Calculated properties

Formula & Symmetry & Case & Functional & Remark & Surface energy per unit area [J m⁻²] \\
\hline
SrIn$_{2}$P$_{2}$(11$\bar{2}$0) surface & P6$_{3}$/mmc & 6.1 Å thick film & PBE & doubtful: it includes the strain energy of another functional's geometry & 0.84 \\
Ti$_{2}$PdZn(110) surface & P4/mmm & 6.8 Å thick film & PBEsol & - & 1.89 \\